Calculated properties

CrGaSe3 (space group #36)
functional: PBE0-1/3
magnetic moment per atom: 0.60 μB/atom

Ba3Fe2SnO9 (space group P-3m1)
functional: DFT-HSE06
magnetic moment per atom: 0.53 μB/atom

CoNiSi (space group #62), (110) slab, slab thickness = 4.4 Å
functional: DFT-r2SCAN
magnetic moment per atom: 0.42 μB/atom

RuCo4Ni (space group #38), (110) slab, slab thickness = 6.4 Å
functional: WC
magnetic moment per atom: 1.41 μB/atom